Simulation summary

According to GGA-PBE, the AlInN2 (11-20) surface in P3m1, trigonal (thickness t = 10.0 Å) has an E_surf of 1.3 J m-2.

According to PBEsol+D3(BJ), the (111) surface of antifluorite Mg2Sn in Fm-3m (11.7 Å film) (remark: doubtful: it includes the strain energy of another functional's geometry) has an E_surf of 0.7 J m-2.

At the LDA level, the Ca2GeSiSr2 (100) surface in Pmn21, orthorhombic (thickness t = 9.8 Å) (remark: doubtful: it includes the strain energy of another functional's geometry) shows an E_surf of 0.8 J m-2.

At the GGA-PBEsol level, the Hg5S4Se (100) surface in I-4m2, tetragonal (thickness t = 6.3 Å) shows an E_surf of 0.3 J m-2.

At the PET-OMat-S (machine-learned potential) level, the (100) surface of CoPdGe in P4/nmm (8.9 Å film) shows an E_surf of 1.5 J m-2.

At the GGA-PBEsol level, the L10 AgAu (101) surface in P4/mmm, tetragonal (thickness t = 14.4 Å) (remark: doubtful: it includes the strain energy of another functional's geometry) shows an E_surf of 1.0 J m-2.

At the PBE+D3(BJ) level, the (100) surface of Ga6P3Sb2As in C2 (6.1 Å film) (remark: doubtful: it includes the strain energy of another functional's geometry) shows an E_surf of 0.8 J m-2.

At the GGA-PBE level, the (11-20) surface of MgZnO2 in P3m1 (9.9 Å film) shows an E_surf of 1.1 J m-2.

At the GGA-PBE level, the (11-20) surface of wurtzite ZnO in P63mc (8.2 Å film) shows an E_surf of 0.9 J m-2.

At the GGA-PBEsol level, the CoSiV (100) surface in Pnma, orthorhombic (thickness t = 5.9 Å) shows an E_surf of 3.4 J m-2.

At the PBE+D3 level, the AsGaInSb (11-20) surface in P3m1, trigonal (thickness t = 8.6 Å) (remark: doubtful: it includes the strain energy of another functional's geometry) shows an E_surf of 0.4 J m-2.

According to PW91, the L12 MnPt3 (111) surface (thickness t = 11.2 Å) (remark: doubtful: it includes the strain energy of another functional's geometry) has an E_surf of 1.7 J m-2.

According to EAM (force field), the fcc Pb (001) surface (thickness t = 12.3 Å) has an E_surf of 0.6 J m-2. When Pb (Fm-3m) is measured, the mean surface energy is 0.56 J/m² (generally measured just below the melting point).

According to PET-OMat-S (machine-learned potential), the Ni3Pt (001) surface in C2/c, monoclinic (thickness t = 3.7 Å) has an E_surf of 2.1 J m-2.

At the PBE+D3(BJ) level, the F4MgSr (010) surface in Cmc21, orthorhombic (thickness t = 22.1 Å) (remark: doubtful: it includes the strain energy of another functional's geometry) shows an E_surf of 0.5 J m-2.

According to LDA, the (111) surface of Cu in Fm-3m (4.2 Å film) (remark: doubtful: it includes the strain energy of another functional's geometry) has an E_surf of 1.8 J m-2. In the lab, Cu (Fm-3m) shows a mean surface energy of 1.72 J/m² (solid at melting point).